Computed values

DFT-r2SCAN predicts that a Pd-on-Hf substitution in hafnium silicate (HfSiO4) (I4_1/amd) (remark: this charge state isn't settled) has a minimum Pd–O interatomic distance in charge state -2 of 2.18 angstrom, a displacement of Pd from the lattice site in charge state -2 of 0.01 angstrom, a minimum Pd–O interatomic distance in charge state -3 of 2.22 angstrom, a displacement of Pd from the lattice site in charge state -3 of 0.02 angstrom, a minimum Pd–O interatomic distance in charge state -4 of 2.21 angstrom and a displacement of Pd from the lattice site in charge state -4 of 0.58 angstrom.